First-principles data

crystal  symmetry  case  theory  result  measured
ZnCdSc₄O₈  R3m  -  DFT (PBEsol)  calculated band-gap energy 3.24 eV  -
ScAlTaNbO8  Cm  -  DFT-LDA  V/N 12.4 Å3/atom  -
K₂Se  I4/mmm  P at the Se position (PSe), +1.5% biaxial strain in the (001) plane, 1/8 doping  DFT (PBEsol)  lattice parameter along the a axis 5.468 Å; c-axis length 7.529 Å; mean dopant–neighbour distance over the 8 closest atoms 3.334 Å; ΔV_atom/V_atom -0.154 %  -
RuNiGe₄(112̄0) surface  R3̄m  6.1 Å thick  DFT (PBE)  calculated band-gap energy 0.00 eV  -
HfSSe  P3m1  two-dimensional crystal, layer count 3  HSE06@PBE  E_vac − E_CBM 4.77 eV  -
TiW₅(010) surface  Cmmm  13.5 Å thick  DFT (PBEsol)  density of states within about 0.2 eV of the Fermi energy 0.646 states/eV per atom  -
In2GaAlAs4  Cm  -  DFT (PBEsol)  crystallographic density Dx 5.109 g/cm^3; average nearest-neighbor distance 2.499 Å; lattice parameter along the a axis 13.81 Å; cell length b 4.160 Å; c-axis length 7.196 Å; cell angle beta (conventional cell) 100.1 deg  -
LiNS3  R-3c  -  DFT-LDA  calculated band-gap energy 0.00 eV  -
ordered ZnSe₀.₅Te₀.₅  P4̄m2  neutral Se antisite on the Te site (SeTe), calculated in a cell of 32 atoms  HSE06@PBE  calculated largest eigenvalue gap in the neighborhood of the Fermi level 1.855 eV; calculated E_gap (HOMO-LUMO) 1.855 eV  undoped ZnSe0.5Te0.5 (alloy, F-43m): band gap = 2.12 eV
LaOI  P4/nmm  two-dimensional crystal, 1L nanosheet  hybrid DFT (HSE06)  E_vac − E_CBM 2.42 eV  -
alpha-quartz SiO2  P3221  neutral Si vacancy, 27-atom cell, O-rich  DFT-LDA  energy of formation 7.80 eV  -
W4SeTe7  Pm  -  optB86b-vdW  density of states within about 0.4 eV of the Fermi energy 0.289 states/eV per atom  -